Calculated properties

## titanium pyroarsenate (space group No. 15)
r²SCAN with HSE06 band edges results
remark: only lower bounds
n-type doping limit below the CBM: 0.31 eV